Crystal & Case & Functional & Remark & Result \\
\hline
α-cristobalite SiO2(101) with 4.9 single silanols per nm² & C atom (in a molecule with no bond to the surface; bonded to H, 2 C and Ru; one of 10 alike) of intact adsorbed RuCp2, coverage 0.61 per nm² & HSE06 ΔSCF on r2SCAN+rVV10 geometries & not checked against measurements & core-level C 1s binding-energy shift (relative to C bonded to H, 2 C and Ru in gaseous RuCp2) 0.12 eV \\
Ni6/Cu(111) & without surface reaction & r2SCAN+rVV10 & this method missed its lab check & energy of the heaped or upright form less the flat-lying form 0.26 eV \\